{"compound": "rutile tin dioxide", "system": "In_Sn–Al_Sn complex, charge -1, spin 1/2, about Cs symmetry, nucleus: Sn with 6 O at 2.06 to 2.10 Å, 3.56 Å from the atom with the most spin", "method": "PBEsol on HSE06 geometries", "remark": "the isotropic part lacks core polarization", "isotropic component of the tin-119 hyperfine tensor [MHz]": 45.4, "anisotropic ¹¹⁹Sn hyperfine coupling constant b (A∥ = a + 2b) [MHz]": -0.34}